DFT results

Task: estimate the r2SCAN+rVV10 result for the (010) surface of TiSi [Cmmm] (8.3 Å film) (remark: doubtful: it includes the strain energy of another functional's geometry).
Answer: surface formation energy 1.4 J m⁻²

Q: What does HSE give for Ba at the Na position in H1 Na1 [I4/mmm] (doped at 1 in 16, biaxially strained by +1% in the (001) plane) (remark: doubtful)?
A: The total spin moment m<sub>s</sub> of the cell is 0.250 μB and the largest on-site spin moment is 0.054 μB.

Task: estimate the SevenNet-l3i5 (machine-learned potential) result for C1 N2 Nb1 Zr2 [Imm2].
Answer: V/N 12 Å³ per atom

Task: estimate the GGA-PBE result for the Ag1 Cu2 Sn1 (100) surface [Pmn2<sub>1</sub>] (film thickness 8.9 Å).
Answer: work function Φ 4.4 eV

Q: What does GGA-PBE give for Zr substituting for Nb in TaNbCN [R3m] (1 in 7)?
A: The N(E) within ~0.4 eV of E<sub>F</sub> is 0.307 states/eV per atom.

Q: What does GGA-PBE give for the CuPt-ordered GaAlAs<sub>2</sub> (11-20) surface (film thickness 16.1 Å) (remark: doubtful: it includes the strain energy of another functional's geometry)?
A: The surface formation energy is 0.7 J m⁻².

Task: estimate the r²SCAN result for the B1 NbC (001) surface (film thickness 13.3 Å).
Answer: N(E) within ~0.2 eV of E<sub>F</sub> 0.314 states/eV per atom

Q: What does GGA-PBE give for a neutral Ga-on-Al antisite in Al1 Ga1 P1 Sb1 [R3m] (supercell of 28 atoms)?
A: The average outward displacement of the defect's nearest neighbors is 0.013 Å and the maximum host-atom displacement is 0.026 Å.

Task: estimate the GGA-PBE result for Se at the N position in ferroelectric NaNO<sub>2</sub> (substitution level 1/8) (remark: doubtful: it includes the strain energy of another functional's geometry).
Answer: energy of substitution 0.5 eV

Q: What does LDA give for a neutral N vacancy (site 1 of 2) in beta-Ge3N4 [P63/m] (28-atom cell, N-rich) (remark: doubtful: it includes the strain energy of another functional's geometry)?
A: The formation energy E<sub>f</sub> is 3.4 eV.

Task: estimate the GGA-PBEsol result for the B1 ScN (110) surface (film thickness 7.9 Å).
Answer: N(E) within ~0.2 eV of E<sub>F</sub> 0.134 states/eV per atom

Q: What does GGA-PBE give for the (11-20) surface of KCaCO3F [P-6m2] (10.3 Å film)?
A: The mean NN distance is 1.788 Å, the film thickness t from the outermost nuclear positions is 9.768 Å and the shortest interatomic distance d<sub>min</sub> is 1.273 Å.